1. amorphous Ge11Se66Te23: r²SCAN (remark: a learned potential made the glass) static relative permittivity 15.4
2. amorphous In5Se57Te38: r²SCAN (remark: a learned potential made the glass) static relative permittivity 23.1
3. amorphous Ta64La36 oxide: r²SCAN (remark: a learned potential made the glass) static relative permittivity 20.7
4. amorphous Si0.56H0.31N0.13 (ρ = 2.014 g/cm³): r²SCAN (remark: a learned potential made the glass) static relative permittivity 9.96
5. amorphous Ta0.71Y0.29O2.21: r²SCAN (remark: a learned potential made the glass) static relative permittivity 18.4
6. amorphous Zn56Hf24Zr11In9 oxide: r²SCAN (remark: a learned potential made the glass) static relative permittivity 15.8
7. amorphous Si0.39B0.31Al0.15Ti0.15O1.77: r²SCAN (remark: a learned potential made the glass) static relative permittivity 5.53
8. amorphous Hf0.91Mg0.09O1.91: r²SCAN (remark: a learned potential made the glass) static relative permittivity 18.9
9. amorphous Al0.68Y0.32O1.5: r²SCAN (remark: a learned potential made the glass) static relative permittivity 11.7
10. amorphous Si88B12 oxynitride with 42% N: r²SCAN (remark: a learned potential made the glass) static relative permittivity 5.18
11. amorphous Ge41Sb19Se13Te27: r²SCAN (remark: a learned potential made the glass) static relative permittivity 28.4
12. amorphous Al83La17 oxide: r²SCAN (remark: a learned potential made the glass) static relative permittivity 12.6
13. amorphous Hf0.45Al0.29La0.26O1.725: r²SCAN (remark: a learned potential made the glass) static relative permittivity 18.9
14. amorphous In0.85Ge0.08Zn0.07O1.505: r²SCAN (remark: a learned potential made the glass) static relative permittivity 15.2
15. amorphous Ba0.38W0.05Te0.57O1.67: r²SCAN (remark: a learned potential made the glass) static relative permittivity 13.2
16. amorphous Ge22P15S31Se32: r²SCAN (remark: a learned potential made the glass) static relative permittivity 7.42
17. amorphous Si0.61C0.39 (ρ = 2.537 g/cm³): r²SCAN (remark: a learned potential made the glass) static relative permittivity 14.6
18. amorphous Hf0.82Al0.1Mg0.08OxNy (N/(N+O) = 0.4): r²SCAN (remark: a learned potential made the glass) static relative permittivity 21.1
19. amorphous Ti0.8Si0.2O2: r²SCAN (remark: a learned potential made the glass) static relative permittivity 21.1
20. amorphous La0.38Al0.3Ge0.17Nb0.15O1.735: r²SCAN (remark: a learned potential made the glass) static relative permittivity 17.0
21. amorphous Ge46Ga12Sb11Se31: r²SCAN (remark: a learned potential made the glass) static relative permittivity 21.4
22. amorphous Hf0.71Nb0.29O2.145: r²SCAN (remark: a learned potential made the glass) static relative permittivity 22.7
23. amorphous Ge21S62Te17: r²SCAN (remark: a learned potential made the glass) static relative permittivity 8.15
24. amorphous Ge25As17Se44Te14: r²SCAN (remark: a learned potential made the glass) static relative permittivity 12.2
25. amorphous As31Ge22Te47: r²SCAN (remark: a learned potential made the glass) static relative permittivity 23.0
26. amorphous Si0.66B0.27Ba0.07OxNy (N/(N+O) = 0.19): r²SCAN (remark: a learned potential made the glass) static relative permittivity 5.28
27. amorphous Si0.58Mg0.42O1.58: r²SCAN (remark: a learned potential made the glass) static relative permittivity 6.23
28. amorphous Sn64Ga29Ge7 oxide: r²SCAN (remark: a learned potential made the glass) static relative permittivity 13.5
29. amorphous In0.73W0.16Ga0.11O1.74: r²SCAN (remark: a learned potential made the glass) static relative permittivity 17.2
30. amorphous Hf0.54Ti0.35La0.11O1.945: r²SCAN (remark: a learned potential made the glass) static relative permittivity 22.5
31. amorphous Ti0.35W0.27Ta0.24Nb0.14O2.46: r²SCAN (remark: a learned potential made the glass) static relative permittivity 19.3
32. amorphous Al0.36Hf0.24Ti0.22Ta0.18O1.91: r²SCAN (remark: a learned potential made the glass) static relative permittivity 17.0